First-principles data

Q: What does HSE06 give for the (100) face of Pb₂Sn₂S₃Te [P1̄] (d_slab = 6.9 Å) (remark: doubtful: it includes the strain energy of another functional's geometry)?
A: The specific surface energy is 0.49 J m⁻².

Q: What does MACE-MPA-0 (machine-learned potential) give for the (010) face of Ba₃Cu₂O₅ [Immm] (d_slab = 4.0 Å)?
A: The specific surface energy is 0.56 J m⁻².

Task: estimate the r2SCAN result for the (100) surface of Y2RuF2 [I4/mmm] (7.0 Å film) (remark: doubtful: it includes the strain energy of another functional's geometry).
Answer: specific surface energy 1.29 J m⁻²

Task: estimate the HSE06 result for the (112̄0) face of B₃P₂As [P3m1] (d_slab = 6.5 Å) (remark: doubtful: it includes the strain energy of another functional's geometry).
Answer: specific surface energy 1.89 J m⁻²

Q: What does PET-MAD-S 1.6 (machine-learned potential) give for the (100) face of KCaBrI₂ [P2₁/m] (d_slab = 17.5 Å)?
A: The specific surface energy is 0.18 J m⁻².

Q: What does PET-OMat-S (machine-learned potential) give for the (010) surface of Ru2Si [Pnma] (6.0 Å film)?
A: The specific surface energy is 2.22 J m⁻².

Task: estimate the HSE06 result for the (001) face of CoNi₂Sn₄ [C2/m] (d_slab = 10.0 Å) (remark: doubtful: it includes the strain energy of another functional's geometry).
Answer: specific surface energy 0.89 J m⁻²

Q: What does HISS give for the (100) surface of BaCuBi [I41md] (9.4 Å film) (remark: doubtful: it includes the strain energy of another functional's geometry)?
A: The specific surface energy is 0.76 J m⁻².

Q: What does SG4 give for the (100) face of TiTa₂Nb₂ [C2/m] (d_slab = 20.0 Å) (remark: doubtful: it includes the strain energy of another functional's geometry)?
A: The specific surface energy is 2.95 J m⁻².

Q: What does BEEF-vdW give for the (100) face of Ag₂CuSnSe₄ [I4̄2m] (d_slab = 5.7 Å) (remark: doubtful: it includes the strain energy of another functional's geometry)?
A: The specific surface energy is 0.43 J m⁻².

Task: estimate the SOGGA result for the (100) face of HfTaGe [I4/mmm] (d_slab = 7.7 Å) (remark: doubtful: it includes the strain energy of another functional's geometry).
Answer: specific surface energy 2.70 J m⁻²

Task: estimate the MS-B86bl result for the (110) face of MgZrRhIn [F4̄3m] (d_slab = 9.3 Å) (remark: doubtful: it includes the strain energy of another functional's geometry).
Answer: specific surface energy 1.43 J m⁻²

Q: What does MACE-MPA-0 (machine-learned potential) give for the (010) face of Ba₃Ag₂Sn₂ [C2/m] (d_slab = 7.4 Å)?
A: The specific surface energy is 0.52 J m⁻².

Q: What does HSE06 give for the (100) face of CaCu₂Al₂ [I4/mmm] (d_slab = 8.3 Å) (remark: doubtful: it includes the strain energy of another functional's geometry)?
A: The specific surface energy is 1.05 J m⁻².

Q: What does PBEsol give for the (110) face of Au₂Ag₇Ga₂ [C2/m] (d_slab = 13.9 Å)?
A: The specific surface energy is 0.93 J m⁻².

Q: What does MACE-MPA-0 (machine-learned potential) give for the (100) face of IrPdGe [P4/nmm] (d_slab = 9.6 Å)?
A: The specific surface energy is 1.51 J m⁻².